compound & space group & case & theory & result \\
\hline
ottemannite tin sesquisulfide & Pnma, No. 62 & S/Sn site exchange, charge: 0 & r2SCAN+rVV10 & E_f (close antisite pair) 2.91 eV \\
Ba3 Lu4 O9 & R3, No. 146 & F_O, Wyckoff position 9b at (0.0, 0.54, 0.58) & r2SCAN with HSE06 band edges & unpaired-spin count for q = +1 0.00; unpaired-spin count for q = 0 1 \\